DFT results

Y3CoZn (space group C2/m, No. 12) | r²SCAN | net magnetization 0.00 μ_B/atom
Gd2Ge2O7 (space group P-1, No. 2) | r²SCAN | net magnetization 0.00 μ_B/atom
Rb2MgNiF6 (space group P4/mmm) | r2SCAN+U | net magnetization 0.00 μ_B/atom
apatite-type Ba5Os3O15Cl | r²SCAN | net magnetization 0.12 μ_B/atom
Mg3Zr5 (space group Cmmm) | r²SCAN | net magnetization 0.00 μ_B/atom
CePtBi (space group F-43m, No. 216) | r2SCAN+rVV10 | net magnetization 0.00 μ_B/atom
La2CuRhO6 (space group P21/m) | r2SCAN+U | net magnetization 0.10 μ_B/atom
K4InPu3O12 (space group I4/mmm, No. 139) | r²SCAN | net magnetization 0.00 μ_B/atom
HfZrN (space group P3m1, No. 156) | r²SCAN | net magnetization 0.07 μ_B/atom
C20H32CoN6O12 (space group P-1, No. 2) | r2SCAN+rVV10 | net magnetization 0.04 μ_B/atom
NiCoS4 (space group P2/m, No. 10) | r2SCAN+rVV10 | net magnetization 0.00 μ_B/atom
Mn2VO5 (space group C2/c, No. 15) | r2SCAN+U | net magnetization 0.00 μ_B/atom